At the HSE06-D3(BJ)//r2SCAN+rVV10 level, an inhibitor layer of butyltrihydroxysilane (bound by Si(nBu)(OH)3 + OH* → SiC4H11O3* + H2O) on a-Al$_2$O$_3$ (7.2 OH/nm²) (simulation cell cross-section 1.11 nm²) (remark: r2SCAN+rVV10 missed its lab check on layers' densities and losses; one patch of a glass that a learned potential made; sensitive to the site; the slab has a lower form) shows a reaction energy per added molecule from 0 to 0.9 per nm² of -1.49 eV, a reaction energy per added molecule from 0.9 to 1.8 per nm² of -1.21 eV, a reaction energy per added molecule from 1.8 to 2.7 per nm² of -1.06 eV, a reaction energy per added molecule from 2.7 to 3.6 per nm² of -1.06 eV and a reaction energy per added molecule from 3.6 to 4.5 per nm² of -0.05 eV. At the r2SCAN+rVV10 on rev-vdW-DF2 geometries level, an ordered monolayer of the alkene C14H25F3 (Si-H* + R-CH=CH2 → Si-CH2CH2R*, R = 12,12,12-trifluorododecyl) on Si(111) surface whose outermost atoms are each bonded to one terminal H (remark: not checked against measurements; a small difference, which magnifies errors) shows a differential reaction energy per molecule from 3.13 to 3.91 molecules/nm² (negative = favorable) of -2.7 eV.